Calculated properties

| Crystal | Symmetry | Case | Method | Remark | Result |
|---|---|---|---|---|---|
| the reaction Rh(Me-amd)(CO)2* → Rh(Me-amd)(CO)* + CO* on Rh(111) precovered with 10.2 Si per nm² | - | 1.57 nm² cell, Me-amd: N,N'-dimethylacetamidinate | harmonic transition-state theory on RPBE//rev-vdW-DF2 | the surface itself rearranges; the barrier may be too high, as the path starts above the reactants' lowest state; may be too fast, as any rise to the separated fragments isn't counted | log10 of the rate constant of the forward reaction in s⁻¹ at 200 °C 3.1; log10 of the rate constant of the forward reaction in s⁻¹ at 300 °C 4.8; log10 of the rate constant of the forward reaction in s⁻¹ at 400 °C 5.9 |
| CuAu-type In0.5Ga0.5As | - | Pd-on-Ga substitution, net magnetization 1 μB (q = 0), 0 μB (q = -1) | HISS | - | total mass-weighted distortion ΔQ (0/-1) 4.06 amu^½ Å; largest atomic displacement between the 0 and -1 charge states 0.25 Å |
| amorphous ternary oxide containing gallium and zinc in a mole ratio of 1 to 1 | - | O atom (bonded to 2 Ga and 1 Zn; to 3 Ga without the defect; 1.63 Å from the defect) at an O vacancy (charge +2; the missing O was bonded to 2 Ga and 1 Zn; nearest metals Ga at 2.0 Å, Ga at 2.1 Å, Zn at 2.1 Å, Ga at 2.2 Å and Ga at 3.2 Å) | HSE06 on r2SCAN geometries | such values missed their lab check; a learned potential made the glass; includes a lasting rearrangement of the glass | C_Q(¹⁷O) -4.27 MHz |
| an intermediate of the gas-phase oxidative addition Rh(MeCp) + SiHCl3 → RhH(SiCl3)(MeCp) | - | triplet, with both the old and the new bonds | ωB97M-V//ωB97X-D3(BJ) | not checked against measurements | relative enthalpy at 298 K (vs. separated reactants) -129.4 kJ/mol |
| zinc-blende Si0.5Ge0.5 | - | vacancy-H pair (V_Si–H_i), chemically ordered alloy, total spin moment of 0 μ_B in the +1 charge state and 1 μ_B in the 0 charge state | DD-r2SCAN | - | total mass-weighted distortion ΔQ (+1/0) 3.61 amu^½ Å; largest atomic displacement between the +1 and 0 charge states 0.23 Å |
| the gas-phase protolysis Hf(CH3O)Cl3 + CH3OH → Hf(CH3O)2Cl2 + HCl | - | - | CCSD(T)//ωB97X-D3(BJ) | the same calculation in ωB97M-V missed its lab check on activation energies; the saddle lies below the separated products; its basis overbinds saddles with such heavy atoms, so the barrier is probably too low | activation enthalpy at 298 K relative to the separated reactants on the singlet surface 1.9 kJ/mol |
| monoclinic hafnium(IV) oxide | P21/c | Sc-Sn pair (Sc_Hf–Sn_Hf), charge 0, spin 1/2, about C1 symmetry, nucleus: Hf with 7 O at 2.03 to 2.21 Å, 2.14 Å from the atom with the most spin | r2SCAN on HSE06 geometries | - | atomic spin population (Voronoi partitioning) -0.014 electrons |
| hydrogen incorporated at one Si lattice site 0.4 Å beneath the ZrSi2(021) surface (Si-terminated) | - | axes c < a < b, H sits at the side of the vacancy, whose formation is included | rev-vdW-DF2 | - | height of H relative to the top atomic plane of the clean surface -0.87 Å; H displacement from the ideal lattice site 1.17 Å; r(H–nearest Zr) 2.11 Å; r(H–nearest Si) 2.54 Å; Bader effective charge of H -0.50 e; maximum atomic displacement d_max in the host 0.10 Å |
| SiF3 adsorbed on a silicon-terminated NbSi2(10-12) slab precovered with 5.2 chlorine atoms per nm² | - | surface cell area 1.53 nm² | RPBE//rev-vdW-DF2 | the same calculation in rev-vdW-DF2 missed its lab check on clean surfaces | formation energy relative to HF(g), SiH4(g) and H2(g) -3.50 eV; ΔE_ads relative to the clean surface (positive = weaker adsorption) 0.08 eV |
| amorphous Ga-Zn oxide (Ga:Zn = 5:1) | - | H atom (neighbours Ga at 1.56 Å (which has 3 O), Zn at 2.17 Å (4 O); nearest O at 2.45 and 2.63 Å) at an O vacancy holding one H (charge +1; as H on metal; the missing O was bonded to 2 Ga and 1 Zn; nearest metals Ga at 1.7 Å, Zn at 2.0 Å, Ga at 2.5 Å, Ga at 2.8 Å and Ga at 3.2 Å) | LAK on r2SCAN geometries | such values missed their lab check, which had only other elements; a learned potential made the glass | ²H quadrupole coupling constant C_Q 0.082 MHz; quadrupole asymmetry parameter η 0.18 |
| w-aluminium nitride | - | Ta-on-Al substitution, charge 0, spin 1, about C3v symmetry, nucleus: Al with 4 N at 1.87 to 1.92 Å, 2.88 Å from the atom with the most spin, mean of 3 alike | r2SCAN on HSE06 geometries | the isotropic part lacks core polarization | isotropic hyperfine parameter a for ²⁷Al 12.1 MHz; axial part b of the aluminum-27 hyperfine interaction (A∥ = A_iso + 2b) -0.27 MHz |
| diamond-cubic Ge | Fd-3m | Sb on Ge's site next to a vacancy of Ge, at the measured lattice, charge -2, spin 1/2, about Cs symmetry, nucleus: Ge with 4 Ge at 2.46 to 2.52 Å, 4.46 Å from the atom with the most spin, mean of 2 alike | DFT-HSE06 | probably depends on the cell's size | atomic spin population (Voronoi partitioning) 0.012 electrons; s-projected spin magnetization within the atom's PAW sphere 0.002 electrons; local p-channel spin population (PAW-sphere projection) 0.007 electrons |
| the reaction TiCpCl3* + H* → TiCpCl2* + HCl* on N/Ti-terminated TiN(100) | - | - | optB88-vdW//rev-vdW-DF2 | the same calculation in rev-vdW-DF2 missed its lab check; an adsorbed state has a lower form, perhaps behind a barrier; only an estimate, as no saddle converged; a reactant or product has no intact minimum | reaction barrier referenced to the separately adsorbed reactants 0.76 eV |
| non-crystalline GeSe2 | - | reaction Ge-Se + HCl → Ge-Cl + H-Se of one molecule with one Ge-Se bond, scission of a representative 2.35 Å bond, with 4 Se around the attacked germanium and 2 Ge subtending 107° at the leaving selenium | r2SCAN+rVV10 | this method missed its lab check on reaction energies; a learned potential made the glass | Gibbs energy of reaction Δ_rG (25 °C, all partial pressures 1 bar) 0.85 eV; Gibbs energy of reaction Δ_rG (400 °C, all partial pressures 1 bar) 1.39 eV; Gibbs energy of reaction Δ_rG (900 °C, all partial pressures 1 bar) 2.07 eV |
| amorphous In-Ga-Zn-O (In:Ga:Zn = 1:4:1) | - | O atom (bonded to 1 In, 1 Ga and 1 Zn; 3.57 Å from the defect) at interstitial H (charge -1; as a hydroxyl; nearest metals Ga at 2.4 Å, In at 2.7 Å, Ga at 3.0 Å, Ga at 3.3 Å and Ga at 3.4 Å) | DFT-r2SCAN | not checked against measurements; a learned potential made the glass; metals trap two of the electrons, and in HSE06 such forms are almost never as stable as charge +1; includes a lasting rearrangement of the glass; without the cell's charged background, about 0.2 eV higher per unit of positive charge; with the core hole its sign may differ | O 1s binding energy shift in the initial-state approximation, relative to the O mean in the pristine film 0.04 eV; initial-state O 1s core-level binding energy shift relative to the same atom in the defect-free structure 0.58 eV |
| monoclinic gallium sesquioxide | - | Ca-Cl pair (Ca_Ga–Cl_O), charge +2, spin 1, on the Ga site with 4 O at a mean 1.84 Å and the O site with 3 Ga at a mean 1.91 Å, about C1 symmetry, nucleus: Ga with 6 O at 1.88 to 2.07 Å, 3.89 Å from the atom with the most spin | DD-PBE0 on HSE06 geometries | the isotropic part lacks core polarization | ⁶⁹Ga isotropic hyperfine coupling -51.5 MHz; Ga-69 dipolar hyperfine constant A_dip (A∥ = A_iso + 2A_dip) -1.15 MHz |